Simulation summary

* hydroxylated monoclinic ZrO2(-111), with 4.5 bridging OH per nm², reaction O-H* + Ru(C6H6)(chd) → O-Ru(chd)(C6H6·H)* (Ru(C6H6)(chd) = (benzene)(1,3-cyclohexadiene)ruthenium), 1.33 nm² cell, gas at 10 Pa: transition-state theory on HSE06-D3(BJ)//r2SCAN+rVV10 (remark: r2SCAN+rVV10 missed its lab check on sticking probabilities; a higher saddle may lie on the way; a lower path may exist; with estimated vibrations) log k (base 10, k in s⁻¹) for the surface reaction from the adsorbed state at 250 °C -10.5
* clean TiN(100), reaction [C6H5N]H* + MoO2(acac)2 → [C6H5N]MoO(OH)(acac)2* (MoO2(acac)2 = bis(acetylacetonato)dioxomolybdenum) at a full inhibitor layer of aniline (bound by aniline → C6H6N* + ½ H2; 4.5 per nm²), 1.78 nm² cell, gas at 10 Pa: transition-state theory on rev-vdW-DF2//r2SCAN+rVV10 (remark: not checked against measurements; from a constrained structure, not a true saddle; its electronic state is in doubt; with estimated vibrations) log k (base 10, k in s⁻¹) for the surface reaction from the adsorbed state at 250 °C -40.3
* clean copper (111) surface, reaction [C5H4N]* + HfCp2Me2 → Me* + [C5H4N]Hf(C5H5)2Me* (HfCp2Me2 = bis(cyclopentadienyl)dimethylhafnium) at a full inhibitor layer of pyridine (bound by pyridine → C5H4N* + ½ H2; 4.7 per nm²), less one molecule per cell,, 1.48 nm² cell, gas at 10 Pa: transition-state theory on optB88-vdW//r2SCAN+rVV10 (remark: not checked against measurements; an unconfirmed saddle; with estimated vibrations) log k (base 10, k in s⁻¹) for the surface reaction from the adsorbed state at 250 °C -12.0
* amorphous Si3N4 film surface with NH2 and NH site densities of 4.3 and 4.3 nm⁻², respectively, reaction Ru(cymene)(chd) → Ru(cymene)* + chd (Ru(cymene)(chd) = (1,3-cyclohexadiene)(p-cymene)ruthenium), 1.16 nm² cell, gas at 10 Pa: transition-state theory on HSE06-D3(BJ)//r2SCAN+rVV10 (remark: r2SCAN+rVV10 missed its lab check on sticking probabilities; a lower path may exist; its edge-sharing tetrahedra may be unusually reactive; one patch of a glass that a learned potential made; the slab has a lower form) log k (base 10, k in s⁻¹) for the surface reaction from the adsorbed state at 250 °C -16.9
* amorphous HfO2 with 6.7 OH/nm², reaction O-H* + Hf(NMe2)4 → O-Hf(NMe2)3* + HNMe2 (Hf(NMe2)4 = tetrakis(dimethylamido)hafnium) at a full inhibitor layer of benzotriazole (bound by benzotriazole + OH* → C6H4N3* + H2O; 4.2 per nm²), 1.19 nm² cell, gas at 10 Pa: transition-state theory on rev-vdW-DF2//r2SCAN+rVV10 (remark: not checked against measurements; a higher saddle may lie on the way; a surface atom is drawn up, over an unknown barrier; an unconfirmed saddle; one patch of a glass that a learned potential made; with estimated vibrations) log k (base 10, k in s⁻¹) for the surface reaction from the adsorbed state at 250 °C -21.2
* amorphous Al2O3 with 7.2 OH/nm², reaction Mo(CO)6 → Mo(CO)5* + CO at a full inhibitor layer of trimethoxy(phenyl)silane (bound by SiPh(OMe)3 + H* → SiC8H11O2* + CH4O; 1.8 per nm²), 1.11 nm² cell, gas at 10 Pa: transition-state theory on rev-vdW-DF2//r2SCAN+rVV10 (remark: not checked against measurements; one patch of a glass that a learned potential made; the slab has a lower form; with estimated vibrations) log k (base 10, k in s⁻¹) for the surface reaction from the adsorbed state at 250 °C -6.1
* amorphous WO3 with 4.1 OH per nm² (a model of tungsten's native oxide), carrying the product of O-H* + Ru(cymene)(chd) → O-Ru(chd)(cymene·H)*, reaction Ru(chd)(cymene·H)* + H2 → Ru(cymene·H)(H2)* + chd, 1.46 nm² cell, gas at 10 Pa: transition-state theory on rev-vdW-DF2//r2SCAN+rVV10 (remark: not checked against measurements; a higher saddle may lie on the way; a lower path may exist; an unconfirmed saddle; from a constrained structure, not a true saddle; one patch of a glass that a learned potential made; with estimated vibrations) log k (base 10, k in s⁻¹) for the surface reaction from the adsorbed state at 250 °C -0.4
* amorphous SiO2 with 4.1 OH/nm², reaction Ru(PhEt)(Et-chd) → Ru(PhEt)* + Et-chd (Ru(PhEt)(Et-chd) = (1-ethyl-1,4-cyclohexadiene)(ethylbenzene)ruthenium) at a full inhibitor layer of trimethoxy(propyl)silane (bound by Si(nPr)(OMe)3 + H* → SiC5H13O2* + CH4O; 2.8 per nm²), 1.45 nm² cell, gas at 10 Pa: transition-state theory on rev-vdW-DF2//r2SCAN+rVV10 (remark: not checked against measurements; from a constrained structure, not a true saddle; one patch of a glass that a learned potential made; the slab has a lower form; with estimated vibrations) log k (base 10, k in s⁻¹) for the surface reaction from the adsorbed state at 250 °C -47.0
* bare NiAl(110), reaction Ru(tmm)(CO)3 → Ru(tmm)(CO)2* + CO* (Ru(tmm)(CO)3 = tricarbonyl(trimethylenemethane)ruthenium), 0.92 nm² cell, gas at 10 Pa: transition-state theory on optB88-vdW//r2SCAN+rVV10 (remark: r2SCAN+rVV10 missed its lab check on sticking probabilities; a higher saddle may lie on the way; a lower path may exist; the adsorbed molecule has a nearly broken bond; with estimated vibrations) log k (base 10, k in s⁻¹) for the surface reaction from the adsorbed state at 250 °C 7.0
* amorphous MoO3 surface bearing 4.1 OH groups per square nanometer, a model of the native oxide on Mo metal, reaction Ru(tmm)(CO)3 → Ru(tmm)(CO)2* + CO (Ru(tmm)(CO)3 = tricarbonyl(trimethylenemethane)ruthenium) at a full inhibitor layer of butanethiol (bound by BuSH + OH* → C4H9S* + H2O; 4.1 per nm²), 1.46 nm² cell, gas at 10 Pa: transition-state theory on rev-vdW-DF2//r2SCAN+rVV10 (remark: not checked against measurements; an unconfirmed saddle; one patch of a glass that a learned potential made; with estimated vibrations) log k (base 10, k in s⁻¹) for the surface reaction from the adsorbed state at 250 °C -12.8
* disordered RuO2 layer on Ru(0001), with 3.8 OH per nm² (a model of ruthenium's native oxide), reaction Ta(NMe2)5 → C10H29N5Ta* + H* (by C-H scission; Ta(NMe2)5 = pentakis(dimethylamido)tantalum), 1.57 nm² cell, gas at 10 Pa: transition-state theory on rev-vdW-DF2//r2SCAN+rVV10 (remark: this method missed its lab check on sticking probabilities; its electronic state is in doubt; one patch of a glass that a learned potential made; other bonds change too; with estimated vibrations) log k (base 10, k in s⁻¹) for the surface reaction from the adsorbed state at 250 °C 3.3
* bare W(110), reaction Mo(cht)(CO)3 → Mo(cht)(CO)2* + CO* (Mo(cht)(CO)3 = tricarbonyl(cycloheptatriene)molybdenum) at a full inhibitor layer of ethanol (bound by EtOH → C2H5O* + ½ H2; 6.7 per nm²), 1.48 nm² cell, gas at 10 Pa: transition-state theory on rev-vdW-DF2//r2SCAN+rVV10 (remark: not checked against measurements; a higher saddle may lie on the way; from a constrained structure, not a true saddle; other bonds change too; the inhibitors move aside, over an unknown barrier; the top is only an upper limit; the top may be a constrained point on the way into the layer; with estimated vibrations) log k (base 10, k in s⁻¹) for the surface reaction from the adsorbed state at 250 °C -20.8
* clean cobalt (0001) surface, reaction [C6H17N2Si]* + Ru(EtCp)2 → EtCp* + [C6H17N2Si]Ru(EtCp)* (Ru(EtCp)2 = bis(ethylcyclopentadienyl)ruthenium) at a full inhibitor layer of bis(dimethylamino)dimethylsilane (bound by SiMe2(NMe2)2 → SiC6H17N2* + ½ H2; 0.7 per nm²), 1.47 nm² cell, gas at 10 Pa: transition-state theory on optB88-vdW//r2SCAN+rVV10 (remark: not checked against measurements; from a constrained structure, not a true saddle; with estimated vibrations) log k (base 10, k in s⁻¹) for the surface reaction from the adsorbed state at 250 °C -8.6
* clean molybdenum (110) surface, reaction Si(OH)(OtBu)3 → Si(OtBu)3* + OH* (Si(OH)(OtBu)3 = tris(tert-butoxy)(hydroxy)silane) at a full inhibitor layer of aniline (bound by aniline → C6H6N* + ½ H2; 2.6 per nm²), less one molecule per cell,, 1.54 nm² cell, gas at 10 Pa: transition-state theory on optB88-vdW//r2SCAN+rVV10 (remark: not checked against measurements; from a constrained structure, not a true saddle; with estimated vibrations) log k (base 10, k in s⁻¹) for the surface reaction from the adsorbed state at 250 °C -3.9
* amorphous InGaZnO4 with 6.9 OH per nm², reaction [C6H6N]* + Ru(tmm)(CO)3 → [C6H6N]Ru(tmm)(CO)2* + CO (Ru(tmm)(CO)3 = tricarbonyl(trimethylenemethane)ruthenium) at a full inhibitor layer of aniline (bound by aniline + OH* → C6H6N* + H2O; 4.3 per nm²), 1.16 nm² cell, gas at 10 Pa: transition-state theory on rev-vdW-DF2//r2SCAN+rVV10 (remark: not checked against measurements; from a constrained structure, not a true saddle; one patch of a glass that a learned potential made; the slab has a lower form; with estimated vibrations) log k (base 10, k in s⁻¹) for the surface reaction from the adsorbed state at 250 °C -25.3
* OH-terminated wz-CoO(0001), 5.7 bridge-bonded OH per nm², a model for cobalt's native oxide, reaction [C4H9O3P]* + Ru(tmm)(CO)3 → [C4H9O3P]Ru(tmm)(CO)2* + CO (Ru(tmm)(CO)3 = tricarbonyl(trimethylenemethane)ruthenium) at a full inhibitor layer of butylphosphonic acid (bound by BuPO3H2 → PC4H10O3* + H*; 2.8 per nm²), less one molecule per cell,, 1.40 nm² cell, gas at 10 Pa: transition-state theory on HSE06-D3(BJ)//r2SCAN+rVV10 (remark: not checked against measurements; an unconfirmed saddle; with estimated vibrations) log k (base 10, k in s⁻¹) for the surface reaction from the adsorbed state at 250 °C -6.1
* OH- and H-passivated Si(100)-(2×1) with one of each on every dimer and the OH groups lined up on a single side of the row, reaction Si-H* + Ru(dmbd)(CO)3 → Si-Ru(CO)3(dmbd·H)* (Ru(dmbd)(CO)3 = tricarbonyl(2,3-dimethylbutadiene)ruthenium), 1.18 nm² cell, gas at 10 Pa: transition-state theory on HSE06-D3(BJ)//r2SCAN+rVV10 (remark: r2SCAN+rVV10 missed its lab check on sticking probabilities; the saddle may be that of another motion; with estimated vibrations) log k (base 10, k in s⁻¹) for the surface reaction from the adsorbed state at 250 °C -1.0
* Si0.5Ge0.5(100)-(2×1) slab with one Cl adsorbed on each atom of the surface dimers, reaction SiH3Cl → SiH3* + Cl* (opening one of the surface's Si-Ge bonds), 1.22 nm² cell, gas at 10 Pa: transition-state theory on ωB97M-V//r2SCAN+rVV10 (remark: r2SCAN+rVV10 missed its lab check on sticking probabilities; a lower path may exist; one random arrangement of the alloy; with estimated vibrations) log k (base 10, k in s⁻¹) for the surface reaction from the adsorbed state at 250 °C -11.9
* bare Ru(0001), reaction [C5H8N]* + Hf(NMe2)4 → NMe2* + [C5H8N]Hf(NMe2)3* (Hf(NMe2)4 = tetrakis(dimethylamido)hafnium) at a full inhibitor layer of pentanenitrile (bound by BuCN → C5H8N* + ½ H2; 2.5 per nm²), 1.57 nm² cell, gas at 10 Pa: transition-state theory on optB88-vdW//r2SCAN+rVV10 (remark: not checked against measurements; a structure isn't fully relaxed; from a constrained structure, not a true saddle; with estimated vibrations) log k (base 10, k in s⁻¹) for the surface reaction from the adsorbed state at 250 °C -11.0
* Cu2O(100) with 5.6 bridging OH per nm² (a model of copper's native oxide), carrying the product of O-H* + MoO2(acac)2 → O-MoO2(acac)* + Hacac, reaction MoO2(acac)* + H2 → MoHO(OH)(acac)*, 1.43 nm² cell, gas at 10 Pa: transition-state theory on rev-vdW-DF2//r2SCAN+rVV10 (remark: not checked against measurements; the precursor's own reaction is doubtful; with estimated vibrations) log k (base 10, k in s⁻¹) for the surface reaction from the adsorbed state at 250 °C -1.0
* hydroxylated rutile SnO2(110), with 4.7 terminal OH and 4.7 bridging OH per nm², reaction O-H* + Hf(NMe2)4 → O-Hf(NMe2)3* + HNMe2 (Hf(NMe2)4 = tetrakis(dimethylamido)hafnium) at a full inhibitor layer of (dimethylamino)trimethylsilane (bound by SiMe3(NMe2) + H* → SiC3H9* + C2H7N; 2.3 per nm²), 1.29 nm² cell, gas at 10 Pa: transition-state theory on HSE06-D3(BJ)//r2SCAN+rVV10 (remark: not checked against measurements; from a constrained structure, not a true saddle; may be too low, as electrons probably enter the slab's coarsely sampled conduction band; sensitive to the slab's thickness; with estimated vibrations) log k (base 10, k in s⁻¹) for the surface reaction from the adsorbed state at 250 °C -13.8
* clean rhodium (111) surface, reaction Hf(NMe2)4 → Hf(NMe2)3* + NMe2* (Hf(NMe2)4 = tetrakis(dimethylamido)hafnium), 0.99 nm² cell, gas at 10 Pa: transition-state theory on optB88-vdW//r2SCAN+rVV10 (remark: r2SCAN+rVV10 missed its lab check on sticking probabilities; crowded by its periodic images; its electronic state is in doubt; r2SCAN+rVV10's magnetism here may be an artefact; with estimated vibrations) log k (base 10, k in s⁻¹) for the surface reaction from the adsorbed state at 250 °C 5.9
* clean p(2×2)-reconstructed Ge(100) surface with asymmetric dimers, reaction PH2(tBu) → PH2* + tBu* (PH2(tBu) = (tert-butyl)phosphine), 1.28 nm² cell, gas at 10 Pa: transition-state theory on rev-vdW-DF2//r2SCAN+rVV10 (remark: this method missed its lab check on sticking probabilities; a higher saddle may lie on the way; a lower path may exist; a structure isn't fully relaxed; an approximate top, which may be no true saddle; with estimated vibrations) log k (base 10, k in s⁻¹) for the surface reaction from the adsorbed state at 250 °C -5.5
* amorphous Ta2O5 with 4.7 OH per nm², carrying the product of O-H* + RuCpEt(CO)2 → O-Ru(C5H5)(CO)2* + C2H6, reaction Ru(C5H5)(CO)2* + H2 → RuH(CO)2* + CpH, 1.27 nm² cell, gas at 10 Pa: transition-state theory on ωB97M-V//r2SCAN+rVV10 (remark: not checked against measurements; a higher saddle may lie on the way; one patch of a glass that a learned potential made; the slab has a lower form) log k (base 10, k in s⁻¹) for the surface reaction from the adsorbed state at 250 °C -2.4